First-principles data

compound, space group, system, functional, remark, result
AlB2P3, Cmc21, "neutral P-on-B antisite, 72-atom cell, from the pure elements", GGA-PBE, doubtful, defect formation energy 2.77 eV
(110) tetragonal SrLi4N2 surface, I4_1/amd, 4.0 Å slab, GGA-PBEsol, -, surface formation energy 1.44 J m⁻²
trigonal C5Si7, P3m1, "substitutional H on the C site (site 5 of 5), dopant: H, 20%", MS2, -, N(E) within ~0.4 eV of EF 0.106 states/eV per atom
orthorhombic manganese disulfide, Pnma, -, GGA-PBEsol, not the ground state, total magnetic moment per atom 0.84 Bohr magnetons per atom
Al4GeO8, C2/m, "(001) surface, 7.6 Å film", vdW-DF-cx, -, IP 6.72 eV
(100) tetragonal Ru2SrAs2 surface, I4/mmm, 6.3 Å slab, LDA, -, N(E) within ~0.2 eV of EF 0.643 states/eV per atom
(110) cubic PbAg surface, Pm-3m, 12.9 Å slab, PET-OMat-S (machine-learned potential), -, surface formation energy 0.30 J m⁻²
monoclinic InAl3P2As2, Pm, -, PW91, doubtful: it includes the strain energy of another functional's geometry, enthalpy of mixing ΔH_mix from the R3m end members In2PAs and Al2PAs 24.75 meV atom⁻¹